crystal & symmetry & theory & result \\
\hline
VTiI₆ & P3̄1m, no. 162 & r2SCAN+U+rVV10 & mean Bader atomic volume of titanium 10.4 Å^3; mean Bader atomic volume of vanadium 12.4 Å^3; mean Bader atomic volume of iodine 44.2 Å^3 \\
SrIn5 & P6/mmm & DFT (r2SCAN) & mean Bader atomic volume of strontium 20.9 Å^3; mean Bader atomic volume of indium 29.1 Å^3 \\
V4Mo3Cr & P4/mmm & DFT (r2SCAN) & mean Bader atomic volume of vanadium 11.0 Å^3; mean Bader atomic volume of molybdenum 17.8 Å^3; mean Bader atomic volume of chromium 14.3 Å^3 \\
Au₁₂Pt₅Ba₂ & R3̄m, no. 166 & DFT (r2SCAN) & mean Bader atomic volume of barium 23.4 Å^3; mean Bader atomic volume of platinum 18.2 Å^3; mean Bader atomic volume of gold 19.5 Å^3 \\